Computed values

| crystal | symmetry | functional | result | expt. |
|---|---|---|---|---|
| ilmenite AgSbO3 | - | DD-r2SCANH with spin-orbit coupling | excess of the least direct gap over the band gap by DD-r2SCANH 0.02 eV | - |
| MgNi2O3 | I4/mmm | r2SCAN | volume 9.1 Å³ per atom | - |
| ZnSe2 | P-421m | r2SCAN+D4 | computed excess of a free layer's least direct gap over its band gap 0.56 eV; depth of a free layer's highest filled level below the vacuum's 5.94 eV; step in the vacuum level across a free layer 0.00 eV; computed excess of a free layer's band gap over the crystal's 0.47 eV; net moment of a free layer 0 μB per nm² | - |
| Hf5Si3 | P63/mcm | PBE | density 10.92 g/cm³; energy above competing phases 35 meV/atom; cohesive energy 6.46 eV/atom; states at Fermi level 0.41 per eV per atom | density 10.837 g/cm³ (X-ray) |